compound; symmetry; theory; result
Ca4ScSe5; I4/mmm; r²SCAN+rVV10; "imaginary part of the interband dielectric function at 3 eV 0.10; imaginary part of the interband dielectric function at 5 eV 6.7"
LaYO2I2; P4mm; r²SCAN+rVV10; "energy above the convex hull 21 meV atom⁻¹; energy of cohesion 5.92 eV/atom; volumetric mass density 5.69 g/cm3; heat of formation with spin-orbit effects included -3.045 eV/atom"